{"compound": "amorphous InGaZnO4 of low density (4.75 g/cm³)", "system": "Ga atom (bonded to 5 O; 3.59 Å from the defect) at an O vacancy holding one H (charge +1; as H on metal; the missing O was bonded to 1 Ga and 3 Zn; nearest metals Ga at 1.7 Å, Zn at 2.0 Å, Zn at 2.3 Å, Zn at 2.6 Å and Ga at 3.8 Å)", "method": "HSE06 on r2SCAN geometries", "remark": "such values missed their lab check; a learned potential made the glass", "⁷¹Ga quadrupolar coupling constant C_Q [MHz]": -11.2}